Computed values

When a Si interstitial defect (Si_i) in alpha-germanium telluride (space group R3m) is calculated with r²SCAN+rVV10 (remark: the guest may have taken a host atom's site; this charge state isn't settled), the d_NN(Si–Ge) at q = +2 is 2.47 Å.